According to hybrid DFT (HSE06), the (100) surface of Nb5W2 (space group I4/mmm) (8.0 Å film) (remark: doubtful: it includes the strain energy of another functional's geometry) has a surface energy σ of 2.99 J m⁻².